Simulation summary

* β-N₄Si₃, H in an interstitial position next to H in an interstitial position, charge -1, spin 1/2, about Cs symmetry, nucleus: Si with 4 N at 1.74 to 1.85 Å, with the most spin, mean of 2 alike: PBEsol on HSE06 geometries (remark: this charge is never the stable one) spin density integrated over the atom's Voronoi cell 0.219 electrons
* zinc blende GeSi (F-43m), silicon–germanium divacancy, an ordered alloy, charge -3, spin 1/2, about C1 symmetry, nucleus: Si with 3 Ge at 2.48 to 2.60 Å and 1 Si at 2.80 Å, 4.29 Å from the atom with the most spin: PBEsol on HSE06 geometries (remark: sensitive to the k-mesh) spin density integrated over the atom's Voronoi cell 0.010 electrons
* monoclinic HfO₂, H in an interstitial position next to F replacing O, charge +1, spin 1/2, on the O site with 3 Hf at a mean 2.08 Å, about C1 symmetry, nucleus: O with 4 Hf at 2.12 to 2.29 Å, 2.13 Å from the atom with the most spin: r2SCAN on HSE06 geometries (remark: this charge is never the stable one) spin density integrated over the atom's Voronoi cell 0.083 electrons
* diamond cubic Si (Fd-3m), F in an interstitial position next to substitutional Au, charge -1, spin 1/2, about Cs symmetry, nucleus: F with 1 Si at 1.63 Å, part of the defect, 2.67 Å from the atom with the most spin: HSE06 (remark: sensitive to the k-mesh) spin density integrated over the atom's Voronoi cell 0.015 electrons, s-projected spin magnetization within the atom's PAW sphere 0.001 electrons, p-orbital spin population in the atom's PAW sphere 0.003 electrons
* 4H-CSi, H in an interstitial position next to a C self-interstitial, 4H polytype, charge 0, spin 1/2, about Cs symmetry, nucleus: C with 4 Si at 1.88 to 1.91 Å, 3.01 Å from the atom with the most spin, mean of 2 alike: r2SCAN on HSE06 geometries spin density integrated over the atom's Voronoi cell 0.017 electrons
* A-type La₂O₃, O monovacancy, charge +1, spin 1/2, on the O site with 6 La at a mean 2.73 Å, about D3d symmetry, nucleus: La with 6 O at 2.30 to 2.72 Å, with the most spin, mean of 6 alike: r2SCAN on HSE06 geometries spin density integrated over the atom's Voronoi cell 0.121 electrons
* rutile O₂Sn, N replacing O, charge +1, spin 1, about Cs symmetry, nucleus: Sn with 6 O at 2.06 to 2.08 Å, 3.6 Å from the atom with the most spin: HSE06 (remark: this charge is never the stable one) spin density integrated over the atom's Voronoi cell -0.002 electrons, s-projected spin magnetization within the atom's PAW sphere -0.001 electrons, p-orbital spin population in the atom's PAW sphere -0.001 electrons
* zinc blende AsGa (F-43m), As monovacancy, charge +2, spin 1/2, about C3v symmetry, nucleus: As with 4 Ga at 2.45 to 2.46 Å, 6.02 Å from the atom with the most spin, mean of 3 alike: PBEsol on HSE06 geometries (remark: this charge is never the stable one) spin density integrated over the atom's Voronoi cell 0.009 electrons
* alpha-quartz O₂Si, H in an interstitial position next to F in an interstitial position, charge +1, spin 1/2, about C1 symmetry, nucleus: Si with 4 O at 1.60 to 1.81 Å and 1 F at 1.63 Å, 1.81 Å from the atom with the most spin: DD-PBE0 on HSE06 geometries (remark: HSE06, which gave the structure, may spread the hole too far) spin density integrated over the atom's Voronoi cell -0.010 electrons
* InGaZnO4 (P2/m), Sn on Ga's site next to a vacancy of Ga, Ga and Zn ordered in rows, charge -1, spin 1/2, about C1 symmetry, nucleus: O with 2 Ga at 1.88 to 2.21 Å and 2 Zn at 1.98 to 1.99 Å, 2.55 Å from the atom with the most spin: r2SCAN on HSE06 geometries (remark: this charge is never the stable one) spin density integrated over the atom's Voronoi cell 0.085 electrons
* α-Al₂O₃, Al monovacancy next to Ge replacing Al, charge +1, spin 3/2, about C3 symmetry, nucleus: Al with 6 O at 1.79 to 2.04 Å, 1.94 Å from the atom with the most spin, mean of 3 alike: DD-PBE0 on HSE06 geometries (remark: a state with opposed spins is lower; the ground state is unsure) spin density integrated over the atom's Voronoi cell -0.006 electrons
* beta-Ga2O3 (C2/m), F on O's site next to a vacancy of Ga, charge 0, spin 1, on the Ga site with 4 O at a mean 1.84 Å and the O site with 3 Ga at a mean 1.91 Å, about C1 symmetry, nucleus: O with 3 Ga at 1.87 to 2.01 Å, 3.18 Å from the atom with the most spin: r2SCAN on HSE06 geometries spin density integrated over the atom's Voronoi cell 0.481 electrons
* diamond-cubic Ge (Fd-3m), vacancy of Ge next to a vacancy of Ge, at the measured lattice, charge -2, spin 1, about C2h symmetry, nucleus: Ge with 4 Ge at 2.45 to 2.51 Å, 4.0 Å from the atom with the most spin, mean of 4 alike: PBEsol on HSE06 geometries (remark: the ground state is unsure; probably depends on the cell's size) spin density integrated over the atom's Voronoi cell 0.023 electrons
* sinoite (N₂OSi₂), Ti replacing Si, charge -2, spin 1, about C1 symmetry, nucleus: Si with 1 O at 1.64 Å and 3 N at 1.65 to 1.75 Å, 3.07 Å from the atom with the most spin: r2SCAN on HSE06 geometries (remark: this charge is never the stable one; the ground state is unsure) spin density integrated over the atom's Voronoi cell 0.013 electrons